When ordered Sn₀.₅Ge₀.₅PbSe₄ (P2/m) is calculated with MS0 (remark: doubtful: it includes the strain energy of another functional's geometry), the formation energy referenced to the P2/m phases of Sn₃GeSe₈ and Pb₃GeSe₈ is -16.97 meV/atom.